hybrid DFT (HSE06) run on Ag₃Cu₅ (Cm, No. 8) finished: calculated E_g = 0.00 eV
DFT (r2SCAN) run on Sr₂BiSbO₆ (R3̄, No. 148), at 12 gigapascals finished: volume per atom = 13.7 Å^3/atom
DFT (r2SCAN) run on TiS₂, nanosheet finished: average nearest-neighbor distance = 2.424 Å, distance between the outermost atomic planes = 2.806 Å, length of lattice vector a = 3.424 Å, ⟨d⟩ from the S site to its 3 NNs = 2.424 Å
PET-OMat-S (machine-learned potential) run on Sb₂B₂PAs₃ (Cm, No. 8) (remark: without LO-TO splitting) finished: highest-frequency Γ mode without LO–TO splitting = 721 cm⁻¹
DFT-LDA run on Y3Zn4Al2 (C2/m) finished: DOS near E_F (about ±0.2 eV) = 0.659 states/eV per atom
r2SCAN+rVV10 run on Ti₂SiSbTe₂ (P4̄m2, No. 115), using the Ti₂SiAsTe₂ cell parameters finished: calculated E_g = 0.00 eV
optB88-vdW run on LaYZn2Ga2 (P-3m1) (remark: doubtful: it includes the strain energy of another functional's geometry) finished: formation enthalpy = -0.56 eV atom⁻¹
vdW-DF2 run on LaV₂O₆ (C2/m, No. 12) finished: largest atomic spin magnetic moment = 0.506 μ_B